Simulation summary

- MgGeAs2 (magnesium germanium arsenide) (space group I-42d, no. 122): DFT (PBEsol) direction-averaged hole mass mh (harmonic mean) 0.133 mₑ
- copper iron sulfide (Cu3FeS4) (space group P-43m, no. 215): r2SCAN meta-GGA net magnetization 0.38 μB per atom